Calculated properties

* FeCo₂Rh in #119, P = 4 GPa: SevenNet-l3i5 (machine-learned potential) volume 11.3 Å³ per atom
* Ni₂CuAl in #123: SevenNet-l3i5 (machine-learned potential) volume 11.5 Å³ per atom